Computed values

amorphous SiO2 with 4.1 OH per nm², dimethylbis(methylcyclopentadienyl)hafnium adsorbed on a full inhibitor layer of acetic acid (bound by AcOH + OH* → C2H3O2* + H2O; 3.4 per nm²), 1.45 nm² cell; HSE06-D3(BJ)//r²SCAN+rVV10 (remark: not checked against measurements; one patch of a glass that a learned potential made; the slab has a lower form); molecular adsorption energy (negative if bound) -0.95 eV
Cu(111) (clean surface), tricarbonyl(trimethylenemethane)ruthenium adsorbed on a full inhibitor layer of hexafluoroacetylacetone (enol) (bound by Hhfac → C5HO2F6* + ½ H2; 2.7 per nm²), 1.48 nm² periodic slab model; optB88-vdW//r²SCAN+rVV10 (remark: not checked against measurements); molecular adsorption energy (negative if bound) -0.53 eV
amorphous Si3N4 with 4.3 NH2 and 4.3 NH per nm², HfCl4 adsorbed on a full inhibitor layer of dichlorodimethylsilane (bound by SiMe2Cl2 + H* → SiC2H6Cl* + HCl; 2.6 per nm²), 1.16 nm² cell; ωB97M-V//r²SCAN+rVV10 (remark: not checked against measurements; one patch of a glass that a learned potential made; the slab has a lower form); molecular adsorption energy (negative if bound) -0.79 eV
clean TiN(100) surface, tricarbonyl(trimethylenemethane)ruthenium adsorbed on a full inhibitor layer of HCOOH (bound by HCOOH → CHO2* + ½ H2; 5.6 per nm²), 1.78 nm² periodic slab model; r²SCAN+rVV10 (remark: not checked against measurements); molecular adsorption energy (negative if bound) -0.57 eV
Ru(0001) (clean surface), (2,4-dimethylpentadienyl)(ethylcyclopentadienyl)ruthenium adsorbed on a full inhibitor layer of trimethoxy(propyl)silane (bound by Si(nPr)(OMe)3 → SiC6H15O3* + ½ H2; 1.9 per nm²), less one molecule per cell,, 1.57 nm² periodic slab model; r²SCAN+rVV10 (remark: not checked against measurements); molecular adsorption energy (negative if bound) -1.25 eV
W(110) (clean surface), HfCl4 adsorbed on a full inhibitor layer of 1,3-dimethylimidazol-2-ylidene (bound by IMe → C5H7N2* + ½ H2; 3.4 per nm²), 1.48 nm² periodic slab model; r²SCAN+rVV10 (remark: not checked against measurements); molecular adsorption energy (negative if bound) -0.83 eV
amorphous HfO2 with 6.7 OH per nm², HfCl4 adsorbed on a full inhibitor layer of trimethoxy(phenyl)silane (bound by SiPh(OMe)3 + H* → SiC8H11O2* + CH4O; 2.5 per nm²), 1.19 nm² cell; ωB97M-V//r²SCAN+rVV10 (remark: not checked against measurements; one patch of a glass that a learned potential made); molecular adsorption energy (negative if bound) -1.17 eV
amorphous Al2O3 with 7.2 OH per nm², tricarbonyl(trimethylenemethane)ruthenium adsorbed on a full inhibitor layer of ethanol (bound by EtOH + OH* → C2H5O* + H2O; 5.4 per nm²), less one molecule per cell,, 1.11 nm² cell; rev-vdW-DF2//r²SCAN+rVV10 (remark: not checked against measurements; one patch of a glass that a learned potential made; the slab has a lower form); molecular adsorption energy (negative if bound) -0.66 eV
Mo(110) (clean surface), trimethylgallium adsorbed on a full inhibitor layer of butanethiol (bound by BuSH → C4H9S* + ½ H2; 5.9 per nm²), less one molecule per cell,, 1.54 nm² periodic slab model; rev-vdW-DF2//r²SCAN+rVV10 (remark: not checked against measurements); molecular adsorption energy (negative if bound) -0.36 eV
hydroxylated monoclinic ZrO2(-111), with 4.5 bridging OH per nm², MoCl5 adsorbed on a full inhibitor layer of aniline (bound by aniline + OH* → C6H6N* + H2O; 2.3 per nm²), 1.33 nm² cell; rev-vdW-DF2//r²SCAN+rVV10 (remark: not checked against measurements); molecular adsorption energy (negative if bound) -1.50 eV